According to vdW-DF2, an As substitutional on S (next to 6 Mg) in Mg6CdZnS8 (P4/mmm) (substituted fraction x = 1/16) (remark: doubtful: it includes the strain energy of another functional's geometry) has a substitution energy of 3.42 eV.